{"formula": "diamond cubic Si", "sg": "Fd-3m", "case": "S on Si's site next to a vacancy of Si, charge -1, spin 1/2, about Cs symmetry, nucleus: Si with 4 Si at 2.37 to 2.43 Å, 2.43 Å from the atom with the most spin, mean of 2 alike", "xc": "PBEsol on HSE06 geometries", "remark": "not a gapped ground state in this method; sensitive to the k-mesh; rough, as it's sensitive to the k-mesh; the isotropic part lacks core polarization", "²⁹Si Fermi contact term [MHz]": -18.0, "axial spin-dipolar term b of the ²⁹Si A-tensor (A∥ = a_iso + 2b) [MHz]": -2.56}